Calculated properties

Task: estimate the HSE06 on r2SCAN geometries result for an In atom (bonded to 5 O at 2.08 to 2.32 Å) in amorphous multicomponent oxide with In, Ga and Zn cations in a mole ratio of 10:1:1 (quenched, defect-free, sample ID 2) (remark: such values missed their lab check, which had only other elements; a learned potential made the glass).
Answer: ¹¹⁵In C_Q 371 MHz

Q: What does r2SCAN with semicore states give for an In atom (bonded to 6 O at 2.12 to 2.35 Å) in amorphous multicomponent oxide with In, Ga and Zn cations in a mole ratio of 2:2:1 (quenched, defect-free, sample ID 3) (remark: such values missed their lab check, which had only other elements; a learned potential made the glass)?
A: The ¹¹⁵In C_Q is -184 MHz.

Task: estimate the LAK on r2SCAN geometries result for an In atom (bonded to 4 O; to 5 O without the defect; 2.44 Å from the defect) at an O vacancy (charge +2; the missing O was bonded to 2 In, 1 Ga and 1 Zn; nearest metals Ga at 2.1 Å, Zn at 2.4 Å, In at 2.4 Å, In at 2.6 Å and Ga at 3.2 Å) in amorphous In-Ga-Zn oxide (In:Ga:Zn = 2:1:2) (remark: such values missed their lab check, which had only other elements; a learned potential made the glass).
Answer: ¹¹⁵In C_Q -268 MHz

Q: What does HSE06 on r2SCAN geometries give for an In atom (bonded to 5 O and 1 H; to 6 O without the defect; 2.10 Å from the defect) at an O vacancy holding one H (charge +1; as H on metal; the missing O was bonded to 3 In and 1 Zn; nearest metals Zn at 1.9 Å, In at 2.1 Å, In at 2.2 Å, In at 2.4 Å and In at 3.6 Å) in amorphous multicomponent oxide with In, Ga and Zn cations in a mole ratio of 4:1:1 (remark: such values missed their lab check, which had only other elements; a learned potential made the glass; the sign means little, as η is near 1)?
A: The ¹¹⁵In C_Q is 146 MHz.

Q: What does LAK on r2SCAN geometries give for an In atom (bonded to 5 O; 3.46 Å from the defect) at an O vacancy holding two H (charge +2; as one H on metal and a hydroxyl; the missing O was bonded to 4 In; nearest metals In at 2.0 Å, In at 2.1 Å, In at 2.7 Å, In at 2.8 Å and In at 3.8 Å) in In2O3 with an amorphous structure (remark: such values missed their lab check, which had only other elements; a learned potential made the glass; the sign means little, as η is near 1)?
A: The ¹¹⁵In C_Q is 184 MHz.

Q: What does LAK on r2SCAN geometries give for an In atom (bonded to 6 O; 3.92 Å from the defect) at an O vacancy holding one H (charge +1; as H on metal; the missing O was bonded to 1 In and 2 Ga; nearest metals Ga at 1.9 Å, Ga at 2.1 Å, In at 2.3 Å, Zn at 2.8 Å and Zn at 3.1 Å) in InGaZnO4 with an amorphous structure (remark: such values missed their lab check, which had only other elements; a learned potential made the glass; includes a lasting rearrangement of the glass; the sign means little, as η is near 1)?
A: The ¹¹⁵In C_Q is -122 MHz.

Task: estimate the r²SCAN result for an In atom (with a share of the trapped electrons; neighbours O at 2.20, 2.22, 2.23 and 2.25 Å; nearest metal In at 2.91 Å; 1.82 Å from the defect) at an O vacancy holding one H (charge -1; as H on metal; the missing O was bonded to 2 In, 1 Ga and 1 Zn; nearest metals In at 1.8 Å, In at 1.9 Å, In at 2.7 Å, In at 3.3 Å and Ga at 3.6 Å) in amorphous multicomponent oxide with In, Ga and Zn cations in a mole ratio of 5:1:3 (remark: such values missed their lab check, which had only other elements; a learned potential made the glass; it may ionize in a larger cell; metals trap two of the electrons, and in HSE06 such forms are almost never as stable as charge +1).
Answer: ¹¹⁵In C_Q 237 MHz and asymmetry η_Q of the quadrupole coupling tensor 0.65

Q: What does LAK on r2SCAN geometries give for an In atom (bonded to 4 O; to 6 O without the defect; 2.59 Å from the defect) at an O vacancy (charge 0; the missing O was bonded to 3 In and 2 Zn; nearest metals In at 1.5 Å, Zn at 2.2 Å, Zn at 2.3 Å, In at 2.6 Å and In at 2.6 Å) in amorphous ternary oxide containing indium and zinc in a mole ratio of 1 to 5 (remark: such values missed their lab check, which had only other elements; a learned potential made the glass)?
A: The ¹¹⁵In C_Q is 103 MHz.